Calculated properties

monoclinic ZrO2 (space group P21/c), C on O's site next to Hf on Zr's site, charge +1, spin 1/2, on the O site with 3 Zr at a mean 2.09 Å, about C1 symmetry, nucleus: Hf with 6 O at 2.08 to 2.27 Å and 1 C at 2.22 Å, part of the defect, 2.22 Å from the atom with the most spin; HSE06 (remark: the isotropic part lacks core polarization); ¹⁷⁷Hf A-tensor eigenvalue of smallest magnitude: -12.5 MHz; intermediate-magnitude principal value of the ¹⁷⁷Hf hyperfine tensor: -16.3 MHz; largest-magnitude principal value of the ¹⁷⁷Hf hyperfine tensor: -17.3 MHz
Ni at the coincidence interface of Cu(111) with N-terminated wurtzite AlN(000-1), most stable interstitial site, one solute atom per 0.72 nm², matched at 13:9 surface cells, rotated by 13.9°, AlN strained by -2.2% and -2.2%; r2SCAN (remark: not checked against measurements; an idealized interface, with no sites tried inside the AlN; the cell's two interfaces act on each other across the thin layer); solute segregation energy, referenced to a substitutional site in bulk Cu (negative values favour segregation): 0.19 eV
Re (space group P63/mmc), interstitial N, under 1 bar of N2, if no compound forms; PBEsol on rescaled r2SCAN geometries (remark: the same calculation in r2SCAN missed its lab check on heats of solution); log₁₀ solubility of N (N/host atomic ratio) at 100 °C: -4.6; log₁₀ solubility of N (N/host atomic ratio) at 400 °C: -4.6; log₁₀ solubility of N (N/host atomic ratio) at 800 °C: -4.5
β-phase Si₃N₄ (0001) surface with areal densities of 6.0 NH₂/nm² and 6.0 NH/nm², band of the rock of NH2 bonded to Mo (one mode per cell) at the reacting site after the step N-MoF5* + NH3 → N-MoF4(NH2)* + HF (earlier: MoF6 binds at N-H and loses F as HF; one surface proton had also moved), simulation cell of 1.5 nm²; r2SCAN+rVV10 (remark: the product may have lower forms); fraction of the band's vibrational character from the assigned motion: 73 %
non-crystalline In-Zn oxide of metal composition In:Zn = 2:1, O atom (bonded to 3 In and 1 Zn; 2.99 Å from the defect) at an O vacancy holding one H (charge +1; as H on metal; the missing O was bonded to 3 In; nearest metals In at 2.0 Å, In at 2.3 Å, In at 2.4 Å, In at 3.1 Å and In at 3.2 Å); HSE06 on r2SCAN geometries (remark: such values missed their lab check; a learned potential made the glass; the structure isn't a minimum in HSE06; the sign means little, as η is near 1); C_Q (e²qQ/h) of ¹⁷O: 3.70 MHz
zinc-blende gallium(III) arsenide (space group F4̄3m, No. 216), Ir replacing Ga (Ir_Ga), charge +1, spin 1/2, about C3v symmetry, nucleus: Ga with 4 As at 2.45 to 2.46 Å, 7.02 Å from the atom with the most spin, mean of 3 alike; r2SCAN on HSE06 geometries (remark: sensitive to the k-mesh; rough, as it's sensitive to the k-mesh; the isotropic part lacks core polarization; in a test radical the isotropic part was over 25% off the all-electron value); ⁶⁹Ga isotropic hyperfine coupling: 21.9 MHz; b(⁶⁹Ga) (axial hf term, A∥ = a + 2b): 1.04 MHz
Si₀.₅Ge₀.₅(100)-(2×1) with one F per dimer atom, etch step F2(g) → F (on a further Ge) + F (on the site's own Ge), with none of the surface's bonds parted, though Si-Ge is stretched to 2.9 Å (the first reaction of F2 near the Ge-Si dimer bond of (*Ge)2(*SiF)GeF), cell area 1.22 nm²; rev-vdW-DF2//r2SCAN+rVV10 (remark: not checked against measurements; one random arrangement of the alloy); reactant adsorption energy before reaction (negative means binding): -0.13 eV
aqueous oxidation of the Si-Si bond of SiF3-SiH2PH2 (a cluster model of phosphorus-doped silicon) by HO2⁻, 3 extra explicit H2O, [etchant] = 1 M, multistep oxidation pathway; PBE0-D3(BJ)/SMD//B3LYP-D4 (remark: this method missed its lab check; no saddle was found, so a constrained structure stands in for it); Gibbs free energy of the first transition state (Si-O bond formation) relative to the separated reactants at 25 °C: 22.2 kJ/mol
non-crystalline Ga-Zn oxide of metal composition Ga:Zn = 1:2, Zn atom (neighbours O at 1.98, 2.09 and 2.10 Å; H at 1.75 Å; nearest metal Ga at 2.74 Å; 1.68 Å from the defect) at an O vacancy holding one H (charge 0; as H on metal; the missing O was bonded to 2 Ga and 1 Zn; nearest metals Zn at 1.7 Å, Ga at 2.1 Å, Ga at 2.1 Å, Ga at 3.4 Å and Zn at 3.4 Å); HSE06 on r2SCAN geometries (remark: a learned potential made the glass; it may ionize in a larger cell; this form is never the stable one in HSE06); integrated s spin density within the atom's PAW sphere: 0.011 electrons; p spin population ρp inside the atom's PAW sphere: 0.015 electrons; d-projected spin population within the atomic PAW sphere: 0.013 electrons
the gas-phase dissociative electron attachment e⁻ + TeMe(OSiMe3) → TeMe⁻ + OSiMe3; r2SCAN-D4//ωB97X-D3(BJ) (remark: not checked against measurements); thermochemical reaction threshold ΔE(0 K): 0.97 eV
Hf(OH)₃I···H₂O precursor complex on the gas-phase protolysis pathway to Hf(OH)₄ + HI, in the singlet electronic state; PW6B95-D3(BJ)//ωB97X-D3(BJ) (remark: not checked against measurements); enthalpy minus the summed enthalpies of the isolated reactants, all at 298 K: -54.4 kJ/mol
clean GaN(101̄0) surface, reaction PH3(g) → PH2* + H* (dissociative adsorption; PH2 goes to the Ga atom and H to the N atom) at two top atoms that face each other across a trough (bare Ga and bare N), surface supercell of 1.32 nm²; ωB97M-V//r2SCAN+rVV10 (remark: not checked against measurements); reactant adsorption energy (negative if bound): -0.99 eV; reaction energy relative to the separated reactants: -1.89 eV
zinc-blende ZnSe (space group F4̄3m, No. 216), missing Zn atom (V_Zn), total magnetic moment 1 μB for q = +1 and 0 μB for q = 0; r2SCAN (remark: the same atoms are lower as another defect; the spin is unsure; one charge would lose its carrier to a band; depends on the cell's size; such barriers missed their lab check, and real ones can be far lower); classical hole capture barrier at charge 0 from the configuration coordinate diagram: 0.05 eV; Marcus barrier for hole capture in charge state 0: 0.04 eV
non-crystalline In-Zn oxide of metal composition In:Zn = 5:1, O atom (bonded to 3 In and 1 Zn; 3.66 Å from the defect) at an O vacancy (charge +2; the missing O was bonded to 2 In and 2 Zn; nearest metals Zn at 2.3 Å, In at 2.4 Å, In at 2.4 Å, Zn at 2.7 Å and In at 3.8 Å); r2SCAN (remark: not checked against measurements; a learned potential made the glass; without the cell's charged background, about 0.2 eV higher per unit of positive charge; with the core hole its sign may differ); initial-state O 1s core-level shift (CLS) from the mean O binding energy in the defect-free film: 0.12 eV; change in the atom's initial-state O 1s binding energy on introducing the defect: 0.09 eV
gaseous Al(EtCp)Me2, name: (ethylcyclopentadienyl)dimethylaluminium; G0W0@ωB97X-D3(BJ)//ωB97X-D3(BJ) (remark: not checked against measurements); BE of occupied level 20 (levels counted from the highest, degeneracies grouped): 24.8 eV; BE of occupied level 21 (levels counted from the highest, degeneracies grouped): 27.4 eV
Ta4N3 (space group I4/mmm), interstitial Mo, vacancy-ordered rock-salt structure; PBEsol on r2SCAN geometries (remark: not checked against measurements); E_sol(Mo) vs. bulk Mo: 8.15 eV
CaAu2 (space group Imma); r2SCAN with spin–orbit coupling (remark: not checked against measurements); specific Sharvin conductance, (001) plane: 0.473 ×10¹⁵ S/m²; specific Sharvin conductance, (100) plane: 0.514 ×10¹⁵ S/m²; specific Sharvin conductance, (010) plane: 0.361 ×10¹⁵ S/m²; specific Sharvin conductance, (110) plane: 0.507 ×10¹⁵ S/m²; specific Sharvin conductance, (101) plane: 0.510 ×10¹⁵ S/m²; specific Sharvin conductance, (011) plane: 0.421 ×10¹⁵ S/m²
non-crystalline In-Ga oxide of metal composition In:Ga = 1:1, Ga atom (neighbours O at 1.82, 1.83 and 1.86 Å; H at 1.60 Å; nearest metal Ga at 3.13 Å; 1.6 Å from the defect) at an O vacancy with one H 2.1 Å away (charge -1; as H on metal; the missing O was bonded to 3 Ga; the metals nearest to the vacant site are Ga at 1.7 Å, In at 1.7 Å, Ga at 2.7 Å, Ga at 3.3 Å and Ga at 3.4 Å); HSE06 ΔSCF on r2SCAN geometries (remark: not checked against measurements; a learned potential made the glass; metals trap two of the electrons, and in HSE06 such forms are almost never as stable as charge +1; includes a lasting rearrangement of the glass; without the cell's charged background, about 0.2 eV higher per unit of positive charge); gallium 2p core-level binding energy minus its mean value in the film without defects: -0.32 eV
polar orthorhombic (Pca21) HfO2 with Mg on 3.12% of the cation sites and compensating vacancies on 1.56% of the O sites, (001) film at +2% biaxial strain, one quasi-random Hf31MgO63 cell, uniform polarization reversal with the polar and spacer layers swapping roles; r2SCAN+rVV10 (remark: this method missed its lab check; the path passes a structure below both polar states; real films switch at far lower fields); intrinsic coercive field for forward switching, from the steepest slope of the energy path: 35.1 MV/cm; Ec (intrinsic, max. path slope, backward): 25.0 MV/cm
MeNH2 adsorbed on bare monoclinic HfO2(-111), coverage 0.76 per nm², intact; rev-vdW-DF2//r2SCAN+rVV10; E_ads (negative for stable adsorption): -1.44 eV
a Si dangling bond (backed by two Si and one O) with added S near the interface of HfO2 on Si(001), 0.5 Å into the Si from interface 1, the upper (001) face of Si against HfO2; HISS (remark: one site in one model; a metastable level in HSE06; a lower structure may be missing; the passivant also bonds to other atoms; the defect moves or rebonds away from this site; the same calculation in HSE06 missed its lab check); +1/0 CTL with respect to the VBM of Si: 0.59 eV
non-crystalline In-Zn oxide of metal composition In:Zn = 1:2, In atom (bonded to 5 O and 1 H; to 6 O without the defect; 2.10 Å from the defect) at an O vacancy holding two H (charge 0; as two H on metals; the missing O was bonded to 1 In and 3 Zn; nearest metals Zn at 1.9 Å, Zn at 2.0 Å, In at 2.1 Å, Zn at 2.7 Å and Zn at 2.9 Å); HSE06 on r2SCAN geometries (remark: such values missed their lab check, which had only other elements; a learned potential made the glass); ¹¹⁵In quadrupolar coupling constant C_Q: 156 MHz
NiAl deposition by thermal ALD with successive exposures of aluminum-terminated NiAl(100) to Ni[MeC(NMe)2]2, Al(CH₃)₂Cl and H₂, doses: 10 Pa for 2 s then 100 Pa for 10 s then 100 Pa for 10 s, with 5 s purges, Me-amd: N,N'-dimethylacetamidinate; a mean-field microkinetic model on RPBE//rev-vdW-DF2 (worse than guessing on published processes) (remark: this model missed its lab check; growth from the precursor alone may be false; the precursor already loosens a ligand as it lands; the model has no sink for the precursor's carbon, so any that stays limits growth; unlimited, CVD-like growth from an endless supply of gas, off the film's composition); net per-cycle Al growth at 400 °C: 1700 atoms/nm²; net per-cycle Ni growth at 400 °C: 24000 atoms/nm²
Pca2₁ HfO₂ with 12.5% Ti on the cation sites, uniform cation-plane-crossing switching path through Pbcm (oxygen crosses), (111) film, ε_biax = +2%, one quasirandom Hf₂₈Ti₄O₆₄ cell; r2SCAN+rVV10; VTS per cation: 32.74 Å3; calculated bandgap energy (at the transition state): 3.29 eV